DFT results

At the r2SCAN+rVV10 level, the reaction Ru(dmbd)(CO)3 → Ru(dmbd)(CO)2* + CO* (Ru(dmbd)(CO)3 = tricarbonyl(2,3-dimethylbutadiene)ruthenium) at a full inhibitor layer of trimethoxy(propyl)silane (bound by Si(nPr)(OMe)3 → SiC5H13O2* + CH3O*; 1.7 per nm²) on clean TiN(100) surface (1.78 nm² periodic slab model) (remark: not checked against measurements; an unconfirmed saddle) shows a ΔE_TS (vs. separated reactants) of 0.95 eV and an inhibitor-induced shift in transition-state energy (inhibited minus uninhibited surface, each at its best site) of 1.94 eV.